Computed values

crystal, method, Si–Cl bond length in the adsorbate [Å]
cyclo[C(CH2CH3)(SiCl)CHCHCHCH] adsorbed on Ni/Si-terminated NiSi(010) (axes b < a < c), rev-vdW-DF2, 2.13
SiClOCH3 adsorbed on Si-terminated TaSi2(10-12), rev-vdW-DF2, 2.10
SiClOC(CH₃)(CHC(CH₃)(O)) adsorbed at the IrSi(011) facet terminated by silicon atoms (cell edges ordered b < a < c), rev-vdW-DF2, 2.10